DFT results

| Compound | Space group | Case | Theory | Remark | Result |
|---|---|---|---|---|---|
| barium calcium ruthenium oxide (BaCaRuO4) | I4mm, No. 107 | - | PBEsol | - | net moment 0.1 μB per atom |
| cesium gold sulfide (Cs4Au6S5) | P31m, No. 157 | - | HSEsol | - | calculated widest gap near the Fermi level 3.048 eV; calculated gap between filled and empty levels 3.048 eV |
| Zr3CN2 | P-3m1, No. 164 | Pb replacing Zr (PbZr) (next to 6 N), 1 out of 12 | optB88-vdW | - | density of states within about 0.4 eV of the Fermi level 0.242 states/eV per atom |
| RuRh2Co2 | I4/mmm | (110) surface, 7.5 Å film | PET-OMat-S (machine-learned potential) | - | surface energy 2.5 J/m² |
| BAlN2 | P-4m2, No. 115 | Si replacing Al (SiAl), 1 in every 8, with -1% equibiaxial strain parallel to (001) in the ordered crystal's frame | r2SCAN+D3(BJ) | doubtful: it includes the strain energy of another functional's geometry | substitution energy 2.4 eV |
| SbVS4 | P-6m2, No. 187 | Ti replacing vanadium (Ti(V)), 1 out of 4 | PBE+D3(BJ) | doubtful | net spin moment of the cell 3.262 μB; largest spin moment on one atom 0.966 μB |
| ordered MgSe0.25Te0.75(010) surface | Cm, No. 8 | 11.3 Å slab | LDA | doubtful: it includes the strain energy of another functional's geometry | surface energy 0.4 J/m² |
| cadmium tin telluride (CdSn2Te3) | P-3m1, No. 164 | - | PBE | - | volume 31 Å³ per atom |
| niobium phosphide(110) surface | I4_1md, No. 109 | 8.2 Å slab | WC | - | work function 4.0 eV |
| Au-Ni-Sn compound Au2Ni3Sn2 | C2/m, No. 12 | - | PBE | - | energy of formation 0.0 eV per atom |
| WMo2 | Cmcm | (001) surface, 6.7 Å film | PBEsol | - | mean distance to the nearest neighbour 2.654 Å; distance between the film's outermost nuclei 4.289 Å; shortest distance between two atoms 2.651 Å |
| Al4N3P(11-20) surface | P3m1, No. 156 | 4.9 Å slab | PBEsol | - | mean distance to the nearest neighbour 1.896 Å; distance between the film's outermost nuclei 4.434 Å; shortest distance between two atoms 1.794 Å |